{"compound": "free-standing (001) slab of polar orthorhombic (Pca21) HfO₂ with 6 cation layers", "system": "polar axis along c, 1×2 supercell (52 Å²) with 2 OH⁻ adsorbed on the positive surface and 2 H⁺ on the negative surface, 2 Al substituting for Hf and 1 oxygen vacancy, dopants in the outermost cation layer of the negative polar surface", "method": "PBEsol on r²SCAN+rVV10 geometries", "remark": "the same calculation in r2SCAN+rVV10 missed its lab check; the doped film is only metastable with the dopants in the middle", "E(Al in the given layer) − E(Al at the film center) [eV per Al]": -0.956}